Calculated properties

band alignment (HSE06, as a correction to r2SCAN) predicts that a (310) slab of orthorhombic Bi2SiO5 [Cmc21] (remark: about 1.4 eV less on a face of like energy) has a HSE06 valence band offset (hole barrier) from InP of 1.71 eV. band alignment (HSE06, as a correction to r2SCAN+rVV10) predicts that a (001) slab of Sr4Zr3TiO12 [P-1] (against: InP) (remark: from the mean of two faces 1.9 eV apart; about 1.5 eV more on a face of like energy) has a HSE06 valence band offset (hole barrier) from InP of 0.20 eV.